Simulation summary

Crystal; Symmetry; Case; Theory; Average volume per atom [Å^3/atom]
Rb2PdCl4; P4/mmm; under biaxial strain of +1.6% in the (001) plane; PET-MAD-S 1.6 (machine-learned potential); 33.1
TiTa2NbC4; Cm; under biaxial strain of +3% in the (010) plane; SevenNet-l3i5 (machine-learned potential); 11.5